When Li2ZnGeSe4 (Pc) is measured, the band gap is 2.5 eV (monoclinic, approximate value). When wurtz-kesterite Li2ZnGeSe4 is calculated with G0W0 with the Bethe-Salpeter equation (from r2SCAN) (remark: estimated for the indirect exciton, with the direct one at 3.25 eV), the calculated optical gap by G0W0 and the Bethe-Salpeter equation is 3.17 eV.
We ran G0W0 with the Bethe-Salpeter equation (from r2SCAN) on Cs2BrClF2 in No. 107 and found that its calculated optical gap by G0W0 and the Bethe-Salpeter equation is 3.13 eV, its energy of the lowest direct exciton by G0W0 and the Bethe-Salpeter equation is 3.13 eV and its calculated binding energy of the exciton that the optical gap counts is 2.97 eV.
We ran G0W0 with the Bethe-Salpeter equation (from r2SCAN) on Li2ThN2 in No. 164 (remark: estimated for the indirect exciton, with the direct one at 3.46 eV) and found that its calculated optical gap by G0W0 and the Bethe-Salpeter equation is 3.19 eV.
When AgC4N3 in No. 167 is calculated with G0W0 with the Bethe-Salpeter equation (from r2SCAN), the calculated optical gap by G0W0 and the Bethe-Salpeter equation is 3.60 eV, the energy of the lowest direct exciton by G0W0 and the Bethe-Salpeter equation is 3.60 eV and the calculated binding energy of the exciton that the optical gap counts is 1.15 eV.
When RbSbF6 in R-3 is calculated with G0W0 with the Bethe-Salpeter equation (from r2SCAN), the calculated optical gap by G0W0 and the Bethe-Salpeter equation is 7.52 eV, the energy of the lowest direct exciton by G0W0 and the Bethe-Salpeter equation is 7.55 eV and the calculated binding energy of the exciton that the optical gap counts is 3.00 eV.
When KYO2 in No. 166 is calculated with G0W0 with the Bethe-Salpeter equation (from r2SCAN), the calculated optical gap by G0W0 and the Bethe-Salpeter equation is 5.85 eV, the energy of the lowest direct exciton by G0W0 and the Bethe-Salpeter equation is 5.92 eV and the calculated binding energy of the exciton that the optical gap counts is 0.70 eV.
When CaTiSiO5 in C2/c is calculated with G0W0 with the Bethe-Salpeter equation (from r2SCAN) (remark: estimated for the indirect exciton, with the direct one at 4.35 eV), the calculated optical gap by G0W0 and the Bethe-Salpeter equation is 4.28 eV.
We ran G0W0 with the Bethe-Salpeter equation (from r2SCAN) on CsNa2PS4 in No. 121 and found that its calculated optical gap by G0W0 and the Bethe-Salpeter equation is 4.01 eV, its energy of the lowest direct exciton by G0W0 and the Bethe-Salpeter equation is 4.01 eV and its binding energy of the lowest singlet exciton on G0W0's levels is 0.96 eV.
When H3AsO3 in No. 148 is calculated with G0W0 with the Bethe-Salpeter equation (from r2SCAN) (remark: estimated for the indirect exciton, with the direct one at 5.91 eV), the calculated optical gap by G0W0 and the Bethe-Salpeter equation is 5.80 eV.
When AlAsO3 in No. 62 is calculated with G0W0 with the Bethe-Salpeter equation (from r2SCAN) (remark: estimated for the indirect exciton, with the direct one at 5.14 eV), the calculated optical gap by G0W0 and the Bethe-Salpeter equation is 5.05 eV.